Task: estimate the DFT (r2SCAN) result for a (1 0 0)-oriented GdCu₂Si₂ surface [I4/mmm] (4.0 Å thick film).
Answer: spin polarisation near the Fermi level 26.52 % and largest spin moment on one atom 6.834 μB

Task: estimate the r2SCAN+rVV10 result for a (1 1 0)-oriented TiAg₂Al surface [P4/mmm] (4.2 Å thick film) (remark: doubtful).
Answer: spin polarisation near the Fermi level -1.21 %

Q: What does DFT (PBEsol) give for Ag₃Ni₃TeO₈ [C2/m] (remark: doubtful: the average over energy may be far from the value at the Fermi level itself, and can even change the other way)?
A: The spin polarisation near the Fermi level is 78.44 %.

Q: What does hybrid DFT (HSE06) give for I_Te (6-fold site) in a sheet of GdTe₃ (on 1 of 24 sublattice sites) (remark: doubtful)?
A: The spin polarisation near the Fermi level is 2.60 %.

Q: What does DFT (PBEsol) give for the (101) surface of Fe5Co4Pd [P4/m] (10.4 Å film) (remark: doubtful)?
A: The spin polarisation near the Fermi level is -56.84 %.

Task: estimate the DFT (r2SCAN) result for neutral Ga_Cr (site 1 of 2) in Cr₄AuGaC₂ [P6̄m2] (32-atom supercell) (remark: doubtful).
Answer: spin polarisation near the Fermi level 34.30 %, net spin moment of the cell 10.99 μB and largest spin moment on one atom 2.087 μB

Task: estimate the DFT (r2SCAN) result for Sr₂CoMoO₆ [I4/m] (remark: doubtful: two programs disagree under PBEsol).
Answer: spin polarisation near the Fermi level -97.14 %

Q: What does DFT (PBEsol) give for In substituting for Ga (2-fold site) in FeGa5 [I4/mcm] (1 in 20) (remark: doubtful)?
A: The spin polarisation near the Fermi level is -17.45 %, the net spin moment of the cell is 2.213 μB and the largest spin moment on one atom is 0.789 μB.

Task: estimate the DFT (PBEsol) result for Pt substituting for Co (next to 7 Si) in Ru3Co5Si8 [R3] (1 in 10).
Answer: spin polarisation near the Fermi level -8.29 % and largest spin moment on one atom 0.331 μB

Q: What does DFT (PBEsol) give for a (0 0 1)-oriented CaCo₄In₆ surface [I4̄2m] (9.5 Å thick film) (remark: doubtful)?
A: The spin polarisation near the Fermi level is -37.28 %.

Q: What does hybrid DFT (HSE06) give for Pd9NiIn2 [P4/mmm] (remark: doubtful)?
A: The spin polarisation near the Fermi level is -24.99 % and the largest spin moment on one atom is 1.049 μB.

Task: estimate the WC result for Pt substituting for Ru in NbRuCoAg [Pmmm] (25% Pt) (remark: doubtful: the average over energy may be far from the value at the Fermi level itself, and can even change the other way).
Answer: spin polarisation near the Fermi level -17.75 %

Task: estimate the DFT (PBEsol) result for ErNi₄Cd [F4̄3m].
Answer: spin polarisation near the Fermi level -51.49 % and largest spin moment on one atom 2.631 μB

Task: estimate the DFT (PBEsol) result for a (1 1 0)-oriented MnRu₂Sn surface [Fm3̄m] (6.5 Å thick film) (remark: not the ground state; doubtful).
Answer: spin polarisation near the Fermi level 18.94 %

Q: What does rMS-RPBEl give for the (110) surface of Rh2CoAl [Fm-3m] (8.3 Å film) (remark: doubtful)?
A: The spin polarisation near the Fermi level is -32.90 %.

Q: What does DFT (PBEsol) give for Mn substituting for Co (next to 8 Co and 4 Ti) in Ti2RhCo5 [I4/mmm] (1 in 20) (remark: doubtful)?
A: The spin polarisation near the Fermi level is -3.52 % and the net spin moment of the cell is 4.164 μB.